Calculated properties

* C2CuNa (No. 123), (110) biaxial strain, ε = -2%: r2SCAN+D4 volume 16.2 Å3/atom
* Sr3VAsO8 (R3m): PBEsol+U average high-frequency dielectric constant 3.617, orientationally averaged refractive index in the long-wavelength limit 1.902, birefringence Δn (n_e − n_o) 0.016
* ordered Mg0.2Zn0.8Se (No. 160): GW (G0W0 from r2SCAN) calculated band gap 2.73 eV
* rock-salt CaO (Fm-3m): DFT-HSE06 calculated E_g (direct) 5.676 eV [observed: smallest direct gap = 6.88 eV (NaCl structure, 2 K, at X)]
* In2BiSb3Te2 (P1): DFT (LDA) DOS near E_F (about ±0.4 eV) 0.344 states/eV per atom
* AgCl6IrK2 (No. 164): DFT-PBEsol (remark: without LO-TO splitting) highest optical phonon frequency at Γ 323 cm⁻¹
* AgCdSr2 (No. 38): rVV10 DOS near E_F (about ±0.2 eV) 0.678 states/eV per atom, mean Fermi velocity ⟨v_F⟩ 4.391 10⁵ m/s
* vacancy-ordered double perovskite Br6Cs2Sn (No. 225): PBEsol+D3(BJ)-ATM (remark: without LO-TO splitting) highest optical phonon frequency at Γ 211 cm⁻¹ [observed: highest zone-centre phonon = 222 cm⁻¹ (298 K, nu3 (t1u) mode)]
* Hf5O6Zr (No. 174), +1.5% [1-100]/[0001] shear strain: HISS strain energy 1.379 meV/atom, shear stress τ 2.375 GPa
* Ca2LuS3 (P-3m1): DFT (LDA) volume 20.2 Å3/atom
* Ti4Ir3RhSb4 (P-43m): DFT-PBEsol ΔE_f -0.82 eV atom⁻¹
* MgRu2Ta (No. 225): rev-vdW-DF2 DOS near E_F (about ±0.2 eV) 0.749 states/eV per atom, mean Fermi velocity ⟨v_F⟩ 4.082 10⁵ m/s